First-principles data

Hf2InB (P63/mmc); DFT-r2SCAN; density 10.57 g/cm³; formation energy ΔE_cp relative to the most competing phases 61 meV/atom; atomisation energy per atom 5.87 eV per atom; DOS at the Fermi level 0.48 per eV per atom